Computed values

When HfZrNi (P4$_{2}$/mcm, No. 132) is calculated with DFT (PBE), the total magnetic moment per atom is 0.0 μ_B/atom.